* Nb<sub>3</sub>Ru<sub>5</sub>Ni<sub>4</sub> (#47), (100) in-plane biaxial strain of -2%: DFT (r2SCAN) density of states N(E) averaged over approximately E<sub>F</sub> ± 0.4 eV 0.770 states/eV per atom, E<sub>strained</sub> − E<sub>unstrained</sub> 13.46 meV atom⁻¹, average of the two in-plane principal stresses (tension taken as positive) -8.330 GPa
* C<sub>16</sub>H<sub>10</sub>ZnN<sub>4</sub>O<sub>2</sub> (#2): DFT-LDA (remark: doubtful: it includes the strain energy of another functional's geometry) formation enthalpy -0.19 eV atom⁻¹
* CSe<sub>2</sub> (#136), P41212 starting geometry: r²SCAN+rVV10 cell volume per atom 29.9 Å³ per atom
* HfSi2O6 (C222), at 20 GPa: DFT (r2SCAN) hole effective mass (harmonic mean over directions) 1.181 m_e
* Zn2Pd3Pt3 (Pmmm): DFT (PBEsol) cell volume per atom 14.4 Å³ per atom
* Ti6RhPd (Pm-3): MACE-MPA-0 (machine-learned potential) frequency of the lowest Γ-point optical mode (negative values denote imaginary frequencies) 106.9 cm-1
* MnCoSi (#107), lattice parameters set to MnCoGe values: LDA (VWN) computed energy gap 0.00 eV
* Mg<sub>3</sub>Zn<sub>3</sub>S<sub>4</sub>Te<sub>2</sub> (#156): AM05 hole effective mass (harmonic mean over directions) 0.386 m_e
* PtPd<sub>2</sub>Zn<sub>6</sub> (#12), (001) in-plane biaxial strain of -0.75%: SevenNet-l3i5 (machine-learned potential) E<sub>strained</sub> − E<sub>unstrained</sub> 0.492 meV atom⁻¹, average of the two in-plane principal stresses (tension taken as positive) -0.723 GPa
* RbErS2 (R-3m), +2% uniaxial strain along [1-100], other dimensions held: SevenNet-0 (machine-learned potential) E<sub>strained</sub> − E<sub>unstrained</sub> 2.654 meV atom⁻¹, applied uniaxial stress (σ > 0 for tension) 1.547 GPa
* Cd<sub>2</sub>ZnSe<sub>3</sub> (#156): MACE-MPA-0 (machine-learned potential) bulk modulus B<sub>0</sub> 44 GPa
* Nb<sub>2</sub>CoAl<sub>4</sub> (#8), spins antiparallel between neighbouring (110) planes: DFT (PBEsol) cell volume per atom 15.1 Å³ per atom
* RbIBr<sub>2</sub> (#166), +2.4% strain along [0001], no Poisson relaxation: MS1 E<sub>strained</sub> − E<sub>unstrained</sub> 1.333 meV atom⁻¹, applied uniaxial stress (σ > 0 for tension) 0.353 GPa
* Zr2Te (Cmcm), +3% biaxial strain in the (010) plane: rev-vdW-DF2 density of states N(E) averaged over approximately E<sub>F</sub> ± 0.2 eV 0.799 states/eV per atom
* CaMg<sub>2</sub>P<sub>2</sub> (#139): DFT (PBEsol) formation enthalpy -0.75 eV atom⁻¹
* Mg4Hg2STe5 (P3m1): DFT (PBEsol) density of states N(E) averaged over approximately E<sub>F</sub> ± 0.4 eV 0.311 states/eV per atom
* CsCdCO<sub>3</sub>H (#187): DFT (r2SCAN) electron band mass 0.36 m_e
* UPdSb (#194): DFT (PBEsol) (remark: doubtful: this method may have relaxed the cell to another structure than the given one) density of states N(E) averaged over approximately E<sub>F</sub> ± 0.2 eV 1.324 states/eV per atom
* HfCoGe (#62), (001) in-plane biaxial strain of +2.4%: BLYP (remark: doubtful: the average over energy may be far from the value at the Fermi level itself, and can even change the other way) density of states N(E) averaged over approximately E<sub>F</sub> ± 0.4 eV 0.709 states/eV per atom
* InSbSeTe2 (R-3m), R-3m order with 33% unlike pairs: r²SCAN+D3(BJ) (remark: doubtful) electron band mass 0.23 m_e
* LaOs<sub>2</sub>Zn<sub>2</sub>C (#123): hybrid DFT (HSE06) formation enthalpy -0.19 eV atom⁻¹
* Sn<sub>4</sub>SbAs<sub>2</sub> (#1): DFT (PBEsol) density of states N(E) averaged over approximately E<sub>F</sub> ± 0.4 eV 0.370 states/eV per atom
* SrLi<sub>2</sub>Ni (#63): hybrid DFT (HSE06) density of states N(E) averaged over approximately E<sub>F</sub> ± 0.2 eV 0.329 states/eV per atom, G<sub>Hill</sub> 14.33 GPa, VRH-averaged elastic modulus E 36.10 GPa, isotropic Poisson ratio (VRH) 0.259, longitudinal sound speed in the polycrystalline material 3.873 km s⁻¹, polycrystalline transverse sound velocity 2.208 km s⁻¹
* CaMg2NiSe4 (Fmmm): DFT (r2SCAN) maximum local spin moment 1.317 Bohr magnetons